Cd2Zn3S4Se (R3m) by r²SCAN → lattice parameter a 3.975 angstrom, unit-cell edge length c 49.25 angstrom, D_calc 4.643 g/cm³, mean nearest-neighbour distance 2.406 angstrom, shortest center-to-vertex distance in the Cd coordination polyhedron 2.503 angstrom, first-shell Cd bond distance (max.) 2.537 angstrom
MoSnS4 (Cmmm) by r²SCAN → N(E) within ~0.2 eV of EF 0.439 states/eV per atom
trigonal Al3Ga5Se8 (P3m1, #156), +1% equibiaxial strain in (0001) by HSE06@PBE → calculated Eg (direct) 1.811 eV
Sn2Ge2P2IBr, nanosheet by LDA → calculated Eg (direct) 1.017 eV
Ba2TiSnO6 (P4/mmm), -2.25% biaxial strain in the (110) plane by PET-MAD-S 1.6+D3(BJ) (machine-learned potential) → elastic strain energy 15.98 meV per atom, ⟨σ∥⟩ (tension positive) -8.892 GPa
HfTaSi4 (F222) by PET-OMat-S (machine-learned potential) → atomic volume 15.4 Å³/atom
orthorhombic MnNbC (Pnc2, #30) by r²SCAN → net magnetization 0.69 Bohr magnetons per atom
MoWTe4, nanosheet by r²SCAN → conduction band minimum below the vacuum level 3.85 eV
rhombohedral CrMo2N3 (R-3c, #167) by PBEsol → atomic volume 9.2 Å³/atom
NbTaSi2 (Pmm2) by PBE → atomic volume 16.1 Å³/atom
monoclinic In2Ni3Sb2 (C2/m, #12), +3% equibiaxial strain in (001), other strain components zero by PBEsol → N(E) within ~0.2 eV of EF 0.418 states/eV per atom, elastic strain energy 20.68 meV per atom, ⟨σ∥⟩ (tension positive) 5.892 GPa
monoclinic W3NbCN3 (Cm, #8) by PBEsol → atomic volume 12.2 Å³/atom
zincblende HgSe, -0.75% equibiaxial strain in (001) by PBEsol → elastic strain energy 0.368 meV per atom, ⟨σ∥⟩ (tension positive) -0.277 GPa
Ge3Si (P-6m2), +1.5% uniaxial strain along [0001] by LDA → elastic strain energy 2.452 meV per atom, uniaxial stress (+ tensile, − compressive) 2.325 GPa
trigonal Mo5HfCN5 (P3m1, #156), -4.5% equibiaxial strain in (11-20) by PBEsol → N(E) within ~0.4 eV of EF 0.390 states/eV per atom, elastic strain energy 101.9 meV per atom, ⟨σ∥⟩ (tension positive) -36.34 GPa
rhombohedral LuLa5O9 (R3, #146) by MACE-MPA-0 (machine-learned potential) → C11 164.8 GPa, C12 114.1 GPa, C13 57.58 GPa, C33 115.7 GPa, C44 37.97 GPa
orthorhombic AlGa3P2As2 (Amm2, #38), +2.4% strain applied along the [010] axis by PET-OMat-S+D3(BJ) (machine-learned potential) → atomic volume 21.7 Å³/atom
NiAs-type CrSb, (0001)-layered antiferromagnetic order by PBEsol → lattice parameter a 4.121 angstrom, unit-cell edge length c 5.221 angstrom, D_calc 7.516 g/cm³, mean nearest-neighbour distance 2.662 angstrom; vs experiment: CrSb (NiAs type, P63/mmc): a = 4.11, c = 5.44 Å; CrSb (hexagonal, P63/mmc): density = 7.08 g/cm³
cubic AgF (Pm-3m, #221), +2% equibiaxial strain in (001), other strain components zero by LDA → elastic strain energy 7.365 meV per atom, ⟨σ∥⟩ (tension positive) 4.623 GPa
orthorhombic Nb2TaN3 (Amm2, #38), +2% strain applied along the [100] axis by PBE → first-shell N bond distance (max.) 2.238 angstrom, mean strain normal to the load axis -0.397 %
cubic Mo3In (Fm-3m, #225) by PET-MAD-S 1.6 (machine-learned potential) (remark: without LO-TO splitting) → top zone-centre optical mode 214 1/cm
orthorhombic La2NBr3 (Ibam, #72), under 3 GPa by PBEsol → atomic volume 24.9 Å³/atom
orthorhombic TiZrHf2O8 (Pmm2, #25), -1.5% strain applied along the [100] axis by PET-OMAD-S (machine-learned potential) → atomic volume 13.2 Å³/atom
tetragonal NiCs2O2 (I4/mmm, #139), -2.4% equibiaxial strain in (001) by SevenNet-l3i5+D3(BJ) (machine-learned potential) → atomic volume 25.5 Å³/atom
orthorhombic SnO2 (C222_1, #20) by PBE → ΔEf -1.29 eV/atom; vs experiment: SnO2 (tetragonal, P42/mnm): formation enthalpy = -580.7 kJ/mol, or -2.006 eV/atom (298 K)
antiperovskite SnCo3C, ISPIN = 1 by SCAN → N(E) within ~0.2 eV of EF 1.131 states/eV per atom, energy relative to the ferromagnetically initialized state 130.3 meV per Co atom
tetragonal Ca2SrF6 (I4/mmm, #139), uniaxial [100] strain of +3%, laterally clamped by HSE06@PBE → calculated band gap Eg 9.06 eV
cubic MgOsYLu (F-43m, #216), +0.8% strain applied along the [110] axis by PBEsol → atomic volume 20.7 Å³/atom
Ir2Si (P63/mmc), at 20 GPa by r²SCAN → N(E) within ~0.2 eV of EF 0.425 states/eV per atom
trigonal Bi8Se3S (P3m1, #156) by PET-MAD-S 1.6 (machine-learned potential) (remark: doubtful: it includes the strain energy of another functional's geometry) → ΔEf -0.20 eV/atom
hexagonal Li6PBi (P-6m2, #187) by PBEsol → minimum optical phonon frequency ω_min at the Γ point (imaginary modes negative) 79.62 1/cm
SrZrGe2Si2 (Imm2) by PET-OMAD-S (machine-learned potential) (remark: without LO-TO splitting) → top zone-centre optical mode 420 1/cm